Task: estimate the DFT (PBEsol) result for MgCd5Se3Te3 [P3m1] (under uniaxial strain of -0.5% in the [0001] direction).
Answer: ⟨ε⊥⟩ 0.154 %

Task: estimate the DFT (PBEsol) result for hexagonal tungsten carbide (-4.5% (0001) biaxial strain, out-of-plane dimension fixed) (remark: without LO-TO splitting).
Answer: highest-frequency Γ mode without LO–TO splitting 695 1/cm